First-principles data

| Crystal | System | Theory | Remark | Equilibrium length of the product's new Al-Cl bond [angstrom] |
|---|---|---|---|---|
| (0001)-oriented AlN whose top aluminum layer is 75% NH2-capped and 25% NH3-capped | etch step *Al + *NH2 + HCl(g) → *Al-Cl + NH3(g) (HCl turning NH2 into NH3), lateral cell size: 1.00 nm² | r²SCAN+rVV10 | other bonds change too; the polar slab has an unscreened field | 2.20 |